Simulation summary

We ran ωB97M-V/SMD//B3LYP-D4 on Cd-Se bond oxidation in an aqueous medium with H2O2 as the oxidizing agent (CdSe represented by a Cd(OH)(H2O)2-SeH cluster) (reactants plus 3 explicit H2O, etchant conc. 1 M, multistep oxidative route) (remark: this method missed its lab check; probably too high, as this functional overestimates saddles with a long O-O bond; the metal has fewer neighbors than in many solids, so may react far more easily than its film; the metal may hold too few waters; ωB97M-V's barriers on metals are below measured ones) and found that its gas-phase electronic part of the Gibbs energy barrier at 25 °C is 165.9 kJ/mol, its continuum solvation part of the Gibbs energy barrier at 25 °C is -41.5 kJ/mol, its zero-point part of the Gibbs energy barrier at 25 °C is -9.2 kJ/mol, its thermal enthalpy part of the Gibbs energy barrier at 25 °C is 1.1 kJ/mol and its entropic (-TΔS) part of the Gibbs energy barrier at 25 °C is -0.9 kJ/mol.

We ran ωB97M-V/SMD//B3LYP-D4 on H3PO4-promoted hydrolysis of the boron–nitrogen bond of B(NH2)(OH)-NHB(NH2)2, a cluster model of BN, in water (associative attack at 1 molar etchant, with 3 more water molecules included explicitly) (remark: this method missed its lab check; probably overstates the barrier, as another protonated group would leave first) and found that its gas-phase electronic part of the Gibbs energy barrier at 25 °C is 133.1 kJ/mol, its continuum solvation part of the Gibbs energy barrier at 25 °C is -94.0 kJ/mol, its zero-point part of the Gibbs energy barrier at 25 °C is -3.9 kJ/mol, its thermal enthalpy part of the Gibbs energy barrier at 25 °C is -2.1 kJ/mol and its entropic (-TΔS) part of the Gibbs energy barrier at 25 °C is 2.4 kJ/mol.